DFT results

Task: estimate the LAK on r²SCAN geometries result for an O atom (bonded to 1 Ga and 3 Zn; 3.58 Å from the defect) at interstitial H (charge +1; as a hydroxyl; nearest metals Zn at 2.6 Å, Ga at 2.7 Å, In at 2.7 Å, Zn at 2.7 Å and Zn at 2.8 Å) in amorphous InGaZnO4 (cooled at 270 K/ps) (remark: such values missed their lab check; a learned potential made the glass).
Answer: ¹⁷O NMR quadrupolar coupling parameter C_Q -4.11 MHz

Task: estimate the HSE06 on r²SCAN geometries result for an O atom (bonded to 1 In, 1 Ga and 1 Zn at 1.85 to 2.14 Å) in non-crystalline In–Ga–Zn oxide with [In]:[Ga]:[Zn] = 4:2:3 (defect-free, quenched sample 3) (remark: such values missed their lab check; a learned potential made the glass).
Answer: ¹⁷O NMR quadrupolar coupling parameter C_Q 4.77 MHz

Task: estimate the DFT-r2SCAN result for an O atom (bonded to 2 Ga and 2 Zn at 1.91 to 2.05 Å) in non-crystalline In–Ga–Zn oxide with [In]:[Ga]:[Zn] = 1:1:4 (defect-free, quenched sample 2) (remark: such values missed their lab check; a learned potential made the glass; the sign means little, as η is near 1).
Answer: ¹⁷O NMR quadrupolar coupling parameter C_Q -2.24 MHz and EFG tensor asymmetry 0.98

Task: estimate the HSE06 on r²SCAN geometries result for an O atom (bonded to 1 Ga and 2 Zn; 2.87 Å from the defect) at an O vacancy holding one H (charge -1; as H on metal; the missing O was bonded to 1 Ga and 3 Zn; nearest metals Zn at 1.4 Å, Zn at 1.9 Å, Zn at 2.0 Å, Ga at 2.3 Å and Zn at 3.3 Å) in amorphous Ga-Zn mixed oxide with a molar Ga-to-Zn ratio of 1:5 (remark: such values missed their lab check; a learned potential made the glass; it may ionize in a larger cell; metals trap two of the electrons, and in HSE06 such forms are almost never as stable as charge +1; the sign means little, as η is near 1).
Answer: ¹⁷O NMR quadrupolar coupling parameter C_Q 4.67 MHz

Q: What does LAK on r²SCAN geometries give for an O atom (bonded to 1 In and 3 Zn at 1.94 to 2.19 Å) in non-crystalline In–Ga–Zn oxide with [In]:[Ga]:[Zn] = 5:1:6 (defect-free, quenched sample 2) (remark: such values missed their lab check; a learned potential made the glass)?
A: The ¹⁷O NMR quadrupolar coupling parameter C_Q is -1.42 MHz.

Q: What does LAK on r²SCAN geometries give for an O atom (bonded to 4 In; 2.80 Å from the defect) at interstitial H (charge -1; as H on metal; nearest metals In at 1.8 Å, In at 2.2 Å, Ga at 2.6 Å, In at 2.8 Å and In at 3.4 Å) in non-crystalline In–Ga–Zn oxide with [In]:[Ga]:[Zn] = 3:1:1 (remark: such values missed their lab check; a learned potential made the glass; usually not the lowest form at this charge; includes a lasting rearrangement of the glass)?
A: The ¹⁷O NMR quadrupolar coupling parameter C_Q is -2.71 MHz.

Task: estimate the DFT-r2SCAN result for an O atom (bonded to 1 In, 1 Ga and 2 Zn; 3.51 Å from the defect) at interstitial H (charge +1; as a hydroxyl; nearest metals Ga at 2.3 Å, Ga at 2.3 Å, Zn at 2.4 Å, Zn at 2.5 Å and In at 2.6 Å) in non-crystalline In–Ga–Zn oxide with [In]:[Ga]:[Zn] = 2:2:1 (remark: such values missed their lab check; a learned potential made the glass; includes a lasting rearrangement of the glass).
Answer: ¹⁷O NMR quadrupolar coupling parameter C_Q 2.46 MHz and EFG tensor asymmetry 0.15

Task: estimate the LAK on r²SCAN geometries result for an O atom (bonded to 1 In and 2 Zn; 2.95 Å from the defect) at interstitial H (charge -1; as H on metal; nearest metals Zn at 1.7 Å, In at 1.9 Å, Zn at 3.2 Å, Ga at 3.3 Å and Ga at 3.3 Å) in non-crystalline In–Ga–Zn oxide with [In]:[Ga]:[Zn] = 1:1:2 (remark: such values missed their lab check; a learned potential made the glass; usually not the lowest form at this charge).
Answer: ¹⁷O NMR quadrupolar coupling parameter C_Q 3.38 MHz